Simulation summary

Within transition-state theory on optB88-vdW//r2SCAN+rVV10, the reaction O-[C3H9Si]* + Ru(EtCp)2 → O-Ru(EtCp)* + [C3H9Si]EtCp (Ru(EtCp)2 = bis(ethylcyclopentadienyl)ruthenium) at a full inhibitor layer of (dimethylamino)trimethylsilane (bound by SiMe3(NMe2) + H* → SiC3H9* + C2H7N; 2.5 per nm²), less one molecule per cell, on SiO2(101) (α-cristobalite, 4.9 single SiOH/nm²) (1.63 nm² cell, gas at 10 Pa) (remark: not checked against measurements; a higher saddle may lie on the way; from a constrained structure, not a true saddle; with estimated vibrations) is found to have a common logarithm of the forward reaction rate coefficient (per second, from the adsorbed state) at 250 °C of -22.7.
Within transition-state theory on HSE06-D3(BJ)//r2SCAN+rVV10, the reaction N-H* + HfCl4 → N-HfCl3* + HCl at a full inhibitor layer of methanesulfonic acid (bound by MeSO3H + NH2* → CH3SO3* + NH3; 3.4 per nm²) on amorphous Si3N4, surface groups: 4.3 NH2/nm² + 4.3 NH/nm² (1.16 nm² cell, gas at 10 Pa) (remark: not checked against measurements; its edge-sharing tetrahedra may be unusually reactive; one patch of a glass that a learned potential made; the slab has a lower form; with estimated vibrations) is found to have a common logarithm of the forward reaction rate coefficient (per second, from the adsorbed state) at 250 °C of -8.4.